| formula | symmetry | system | theory | remark | result |
|---|---|---|---|---|---|
| outward diffusion of S at the Si-terminated C54-TiSi2(111) surface | - | axes a < b < c, 1.5 S atoms/nm², from its most stable site up to 2.15 Å deep to that on the surface | BEEF-vdW on rescaled rev-vdW-DF2 geometries | not checked against measurements; the clean surface is partly reconstructed; a host atom moved far off its site; metastable, as a structure with a displaced host atom lies lower; the saddle leads to a state with a displaced host atom | overall ΔE‡ (no ZPE correction) 0.31 eV |
| the reaction SiHCl3* → SiHCl2* + Cl* on Si-terminated tetragonal WSi2(112) precovered with 14.5 F per nm² | - | 1.24 nm² cell | rev-vdW-DF2 | this method missed its lab check on clean surfaces' barriers; the layer has a lower arrangement that the search missed; the surface itself rearranges; counts from the reactant's rearranged layer; the top may be too high, as its layer is in a higher form than the reactant's; may include a further rebuilding of the surface; only an estimate, as no saddle converged | transition-state level on the energy profile, with the gas-phase reactant as zero 1.91 eV |
| GeSe (amorphous) | - | reaction Ge-Se + HF → Ge-F + H-Se of one molecule with one Ge-Se bond, one 2.55 Å bond screened for a low transition-state energy, first shell of attacked Ge: 2 Se, of leaving Se: 2 Ge at 107° from the bond, before the molecule is introduced | r2SCAN+rVV10 | a learned potential made the glass | QTAIM charge of the attacked Ge center 0.72 e; leaving Se Bader charge -0.62 e |
| wet-etch step in which HF2⁻(aq) breaks the Si-Si bond of Si(SiH3)(SnH3)(OH)-SiH3 (cluster model of SiGeSn) | - | with 3 extra explicit water molecules and 1 M etchant, via an associative route | PBE0-D3(BJ)/SMD//B3LYP-D4 | this method missed its lab check | Δ‡G at 25 °C (greatest increase from the reactants or any preceding local minimum) 75.8 kJ mol⁻¹; base-10 logarithm of the per-bond Eyring rate in s⁻¹ at 25 °C and an etchant concentration of 1 mol L⁻¹ -0.5 |
| Ge4SeS3 | P-1 | Y on Ge's site, an ordered alloy, on the 2i site with 3 S neighbours at a mean 2.44 Å, with the pure elements as reservoirs | rev-vdW-DF2 with HSE06 band edges | not converged with the cell's size; not checked against measurements | midgap formation energy -3.32 eV; favored charge state for the Fermi level at the gap center 1 e |
| a-Ga-Zn-O (cation ratio Ga:Zn = 1:1) | - | Ga atom (bonded to 4 O at 1.80 to 1.88 Å) (the higher in coupling of 2 such), pristine, quenched model 7 | HSE06 on r2SCAN geometries | such values missed their lab check; a learned potential made the glass | gallium-71 quadrupolar coupling C_Q 13.1 MHz |
| a-HfF4 | - | reaction Hf(OCH3)4* → Hf vacancy + Hf(OCH3)4(g) at a top Hf atom (originally bonded to 6 F), 1.39 nm^2 surface supercell | ωB97M-V//r2SCAN+rVV10 | not checked against measurements; a state may be metastable; one site of one small amorphous model | energy to desorb the etch product 4.02 eV |
| GaN | No. 186 | periodically ordered alloy containing 1 Si_Ga per 8 Ga lattice sites, wurtzite phase, neutral Ga7SiN8 cell with P3m1 symmetry, under uniaxial tensile stress in the [0001] direction | DFT-r2SCAN | - | lateral strain normal to both the tensile axis and [2-1-10] at 1% elongation -0.2 %; lateral strain normal to both the tensile axis and [2-1-10] at 2.5% elongation -0.6 %; lateral strain normal to both the tensile axis and [2-1-10] at 5% elongation -1.1 %; lateral strain normal to both the tensile axis and [2-1-10] at 7.5% elongation -1.5 %; lateral strain normal to both the tensile axis and [2-1-10] at 10% elongation -1.8 %; lateral strain normal to both the tensile axis and [2-1-10] at 11.9% elongation -2.0 % |